Simulation summary

crystal & symmetry & case & functional & remark & result \\
\hline
FeI$_{2}$(1 1 $\bar{1}$) surface & #12 & I termination above Fe, from the bulk band edges & r²SCAN+U+rVV10 & - & E$_{vac}$ − E$_{VBM}$ 6.41 eV \\
BaMgInAl$_{2}$(0 1 1) surface & #44 & half a layer of Ba termination above Mg & DFT-r2SCAN & - & work function φ 2.55 eV \\
alpha-Si3N4 & P31c & O on N's site, site 6c at 0.0 0.69 0.04, in the growth that favours it most & r²SCAN with HSE06 band edges & - & E$_{form}$ (E$_{F}$ at midgap) 1.68 eV \\
V$_{3}$S$_{4}$(0001) surface & #176 & V$_{3}$S$_{4}$ termination above V$_{3}$S$_{4}$ & DFT-r2SCAN & - & surface energy σ 0.86 J m-2 \\
TiS$_{3}$ & #11 & fluorine-for-sulfur substitution, at (0.74, 0.25, 0.45) on a 2e lattice site & DD-RSH-CAM & further charges may be stable & (0/+) charge transition level above the VBM 1.09 eV; (0/+) charge transition level below the CBM 0.09 eV \\
Zr$_{5}$C$_{4}$N(10$\bar{1}$1) surface & #166 & half a layer of N termination above Zr & DFT-r2SCAN & - & surface energy σ 3.40 J m-2 \\
BaSO$_{4}$(1 0 0) surface & #62 & BaO termination above 3 O, from the bulk band edges & DFT-HSE06 & - & E$_{vac}$ − E$_{VBM}$ 6.63 eV \\
zinc blende BN & - & Al$_{\mathrm{i}}$ diffusion, q=+3 & RPA+ on HSE06's orbitals & this method missed its lab check & 3D migration barrier 2.67 eV \\
ilmenite ZnSnO$_{3}$ & - & aluminum-for-tin substitution & r²SCAN with HSE06 band edges & further charges may be stable & PL FWHM (300 K, electron capture, initial charge 0) 0.67 eV \\
ZrSnBi(0 0 1) surface & #129 & Bi termination above Zr & r²SCAN+rVV10 & - & isotropic surface stress f (tensile positive) 0.2 N/m \\
orthorhombic Sc$_{2}$Mo$_{3}$O$_{12}$(1 0 0) surface & - & O termination above O and MoO, from the bulk band edges & DFT-HSE06 & - & electron affinity (EA) 4.20 eV \\
matlockite-type NdOCl & - & nitrogen-for-oxygen substitution & r²SCAN with HSE06 band edges & 4f levels left out & (2+/3+) charge transition level above the VBM 0.72 eV; (2+/3+) charge transition level below the CBM 5.35 eV; (0/2+) charge transition level above the VBM 1.96 eV; (0/2+) charge transition level below the CBM 4.11 eV; (−/0) charge transition level above the VBM 2.33 eV; (−/0) charge transition level below the CBM 3.74 eV \\
zinc blende GaAs & #216 & defect pair of a selenium-for-arsenic substitution and an oxygen-for-arsenic substitution & DFT-HSE06 & - & association energy for (O$_{\mathrm{As}}$-Se$_{\mathrm{As}}$)$^{••}$ from O$_{\mathrm{As}}^{•}$ + Se$_{\mathrm{As}}^{•}$ (energy released on pairing) -0.16 eV \\
m-HfO$_{2}$ & - & defect pair of a copper interstitial defect and a carbon-for-oxygen substitution & DFT-HSE06 & C_O–Cu_i(+7) may not be converged; a level of C_O–Cu_i may be missing & magnetic moment (q = +7) 0 Bohr magnetons \\
monoclinic ZrO2 & P21/c & C on O's site next to Ge on Zr's site & DFT-HSE06 & some electrons of C_O–Ge_Zr(-4) may be the host's own & magnetic moment (q = -4) 0 Bohr magnetons \\
Zr$_{4}$Cr$_{4}$Si$_{7}$(1 1 0) surface & #139 & 0.5 Si (out of 3 Si) termination above half a layer of Cr, 2.5 Si (out of 3 Si) and 2 Si & DFT-r2SCAN & - & perpendicular relaxation of the outermost silicon atoms away from the slab's central plane -0.11 Å \\
Ba$_{2}$ZnN$_{2}$ & #139 & aluminum-for-zinc substitution & DFT-HSE06 & - & (0/+) charge transition level above the VBM 0.99 eV; (0/+) charge transition level below the CBM 0.28 eV \\
Hf$_{3}$Si$_{2}$(1 0 0) surface & #127 & Hf termination above Si & DFT-r2SCAN & - & work function φ 3.35 eV \\
HfZrO$_{4}$ & #7 & defect pair of an oxygen-site vacancy and a tungsten-for-hafnium substitution, compositionally ordered alloy & DFT-r2SCAN & - & association energy for (W$_{\mathrm{Hf}}$-V$_{\mathrm{O}}$)$^{••••}$ from W$_{\mathrm{Hf}}^{••}$ + V$_{\mathrm{O}}^{••}$ (energy released on pairing) 0.12 eV; association energy for (W$_{\mathrm{Hf}}$-V$_{\mathrm{O}}$)$^{•••}$ from W$_{\mathrm{Hf}}^{•}$ + V$_{\mathrm{O}}^{••}$ (energy released on pairing) 0.24 eV; association energy for (W$_{\mathrm{Hf}}$-V$_{\mathrm{O}}$)$^{••}$ from W$_{\mathrm{Hf}}^{×}$ + V$_{\mathrm{O}}^{••}$ (energy released on pairing) 0.64 eV; association energy for (W$_{\mathrm{Hf}}$-V$_{\mathrm{O}}$)$^{•}$ from W$_{\mathrm{Hf}}^{×}$ + V$_{\mathrm{O}}^{•}$ (energy released on pairing) 0.89 eV; association energy for (W$_{\mathrm{Hf}}$-V$_{\mathrm{O}}$)$^{×}$ from W$_{\mathrm{Hf}}^{×}$ + V$_{\mathrm{O}}^{×}$ (energy released on pairing) 0.91 eV; association energy for (W$_{\mathrm{Hf}}$-V$_{\mathrm{O}}$)′′ from W$_{\mathrm{Hf}}$′′ + V$_{\mathrm{O}}^{×}$ (energy released on pairing) 1.59 eV \\
ScZr$_{5}$N$_{4}$(1 0 0) surface & #12 & Zr$_{2}$N termination above ScZrN$_{2}$ & DFT-r2SCAN & - & work function φ 3.30 eV \\
K$_{2}$MoO$_{3}$S(1 0 0) surface & #12 & K termination above O & DFT-r2SCAN & - & perpendicular relaxation of the outermost potassium atoms away from the slab's central plane -0.28 Å \\
Rb3SmP2S8 & P21 & (001) surface, ending in Rb over S & r²SCAN+rVV10 & - & perpendicular relaxation of the outermost rubidium atoms away from the slab's central plane -0.28 Å \\
wurtzite ZnO & P63mc & Li on Zn's site next to Mg on Zn's site & PBE0 & Li_Zn probably holds its hole too weakly here & association energy for (Li$_{\mathrm{Zn}}$-Mg$_{\mathrm{Zn}}$)′ from Li$_{\mathrm{Zn}}$′ + Mg$_{\mathrm{Zn}}^{×}$ (energy released on pairing) -0.01 eV \\
ZrPtBi & I4/mmm & - & r²SCAN+rVV10 & - & formation energy from the elements -0.70 eV/atom \\